Calculated properties

r²SCAN with spin-orbit coupling run on Rb2PbSnH2 in R3m finished: spin splitting at the valence edge in r2SCAN = 0.000 meV, Rashba coefficient of the valence edge in r2SCAN = 0.10 eV Å, spin splitting at the conduction edge in r2SCAN = 39 meV, Rashba coefficient of the conduction edge in r2SCAN = 3.14 eV Å, share of the conduction edge's spins on one axis in r2SCAN = 50 %
r2SCAN meta-GGA run on barium nickel palladium hydride Ba2NiPdH6 in I4/mmm, #139, non-spin-polarized finished: formation energy = -0.51 eV per atom
r2SCAN meta-GGA run on Ta8Nb intermetallic in I4/mmm, #139 finished: density = 15.76 g/cm³, cohesive energy = 7.79 eV/atom, states at Fermi level = 1.30 per eV per atom
HSE06 hybrid DFT run on elpasolite Cs2KAlF6 finished: calculated least direct gap = 9.20 eV
r2SCAN meta-GGA run on Hg2GeSe2S2 in C2, #5 finished: calculated band gap = 0.95 eV
r²SCAN, quasi-harmonic to first order run on YRhB4 in Cmmm finished: mean linear thermal expansion at 300 K by r2SCAN = 6.7 10⁻⁶/K, mean linear thermal expansion from 300 to 1000 K by r2SCAN = 8.4 10⁻⁶/K, mean Grüneisen parameter at 300 K by r2SCAN = 1.53, thermal pressure coefficient at 300 K by r2SCAN = 4.25 MPa/K, thermal expansion along a at 300 K by r2SCAN = 5.0 10⁻⁶/K, thermal expansion along b at 300 K by r2SCAN = 5.4 10⁻⁶/K
r²SCAN+rVV10 run on HfSeI in P42/mmc, #131 finished: volume = 27.2 Å³ per atom
r2SCAN meta-GGA run on Ba2UO2F6 in P-1, #2 finished: calculated band gap = 3.01 eV
perturbation theory for the dielectric response (r²SCAN) run on Y2Se2S in Immm, #71 finished: electronic permittivity behind the polarons = 6.24
r²SCAN+rVV10 run on K2PbCl6 (potassium hexachloroplumbate(IV)) in P312, #149 finished: density = 2.80 g/cm³, cohesive energy = 2.95 eV/atom
r²SCAN+rVV10 run on RbSCN (rubidium thiocyanate) in Cm, #8 finished: calculated band gap = 4.61 eV
r2SCAN meta-GGA run on sodium lithium vanadium oxide NaLiV2O6 in C2/c, #15 finished: density = 3.03 g/cm³, energy above competing phases = 6 meV/atom, cohesive energy = 5.42 eV/atom
r²SCAN+rVV10 run on BaZn2 intermetallic in Imma, #74 finished: formation energy = -0.20 eV per atom
r²SCAN+rVV10 run on potassium silver telluride KAgTe in P4/nmm, #129 finished: formation energy = -0.73 eV per atom
DD-r²SCANH with spin-orbit coupling run on thallium cadmium trifluoride fluoroperovskite in Pm-3m, #221 finished: calculated band gap = 6.87 eV
r²SCAN+rVV10 run on Pd2AsI2 in R3m finished: density = 7.35 g/cm³, energy above competing phases = 44 meV/atom, cohesive energy = 3.24 eV/atom, states at Fermi level = 0.54 per eV per atom